Calculations on Ge3Si (R-3m, #166) (under biaxial strain of +3% in the (0001) plane) with rev-vdW-DF2 yield a total energy per atom referenced to zero strain of 18.80 meV per atom and an average in-plane normal stress (+ tensile, − compressive) of 4.029 GPa.
Calculations on Al5P3As2 (R3m, #160) (uniaxially strained by +2% along [0001], zero transverse strain) with DFT (PBE) yield a total energy per atom referenced to zero strain of 4.058 meV per atom and a uniaxial stress (tension positive) of 2.934 GPa.
Calculations on wurtzite magnesium telluride (P6_3mc, #186) (under biaxial strain of +1.2% in the (0001) plane) with DFT (PBEsol) yield a total energy per atom referenced to zero strain of 1.706 meV per atom and an average in-plane normal stress (+ tensile, − compressive) of 0.687 GPa.
Calculations on NbTi3Si2Ge2 (Pmmm, #47) ([001] axis strained uniaxially by -1%) with PET-OMAD-S (machine-learned potential) yield a total energy per atom referenced to zero strain of 0.567 meV per atom and a uniaxial stress (tension positive) of -1.130 GPa.
With DFT (LDA), we obtain for Ga3AsSb2 (I-4m2) (+1.5% biaxial strain in the (001) plane) (remark: doubtful) a total energy per atom referenced to zero strain of 3.331 meV per atom.
With DFT (PBEsol), we obtain for NaCdSb (Pnma) (+1.2% biaxial strain in the (100) plane) a total energy per atom referenced to zero strain of 1.825 meV per atom and an average in-plane normal stress (+ tensile, − compressive) of 0.929 GPa.
Calculations on ZnCd5Te6 (P31m) (-1% biaxial strain in the (0001) plane) with Stillinger-Weber (force field) yield a total energy per atom referenced to zero strain of 1.734 meV per atom and an average in-plane normal stress (+ tensile, − compressive) of -0.847 GPa.
Calculations on Si2GeSn (P-4m2) (+2% biaxial strain in the (001) plane, other dimensions held) with DFT (PBEsol) yield a total energy per atom referenced to zero strain of 8.859 meV per atom and an average in-plane normal stress (+ tensile, − compressive) of 2.912 GPa.
Calculations on SnSe2 (tin diselenide) (Ibam, #72) (uniaxially strained by +1.5% along [100], zero transverse strain) with DFT (LDA) yield a total energy per atom referenced to zero strain of 0.530 meV per atom and a uniaxial stress (tension positive) of 0.357 GPa.
With DFT (PBE), we obtain for WMoO6 (Pmma, #51) (shear strain of +3.6% between the [100] and [001] directions) a total energy per atom referenced to zero strain of 2.800 meV per atom and a tangential stress of 1.717 GPa.
Calculations on Pb2BiTaO6 (Amm2) (+3% biaxial strain in the (100) plane, other dimensions held) with PET-OMat-S (machine-learned potential) yield a total energy per atom referenced to zero strain of 7.767 meV per atom and an average in-plane normal stress (+ tensile, − compressive) of 2.078 GPa.
Calculations on Ba2ZrTiO6 (P4/mmm, #123) (uniaxially strained by +3% along [110], zero transverse strain) with PET-MAD-S 1.6 (machine-learned potential) yield a total energy per atom referenced to zero strain of 10.81 meV per atom and a uniaxial stress (tension positive) of 7.936 GPa.
With PET-OMAD-S (machine-learned potential), we obtain for Ta2WC3 (C2/m) (-2.4% uniaxial strain along [010]) a total energy per atom referenced to zero strain of 6.760 meV per atom and a uniaxial stress (tension positive) of -8.548 GPa.
Calculations on Cd3Zn3C2Te2 (Cmm2, #35) (+3.6% biaxial strain parallel to (001), zero out-of-plane strain) with DFT (PBE) yield a total energy per atom referenced to zero strain of 22.48 meV per atom and an average in-plane normal stress (+ tensile, − compressive) of 4.411 GPa.
With DFT (PBEsol), we obtain for 2H-aluminum phosphide ([1-100] axis strained uniaxially by +2%) a total energy per atom referenced to zero strain of 3.109 meV per atom and a uniaxial stress (tension positive) of 2.452 GPa.
Calculations on InGa2AlSb4 (Pmm2, #25) (under biaxial strain of -0.8% in the (001) plane) with DFT (r2SCAN) yield a total energy per atom referenced to zero strain of 1.021 meV per atom and an average in-plane normal stress (+ tensile, − compressive) of -0.676 GPa.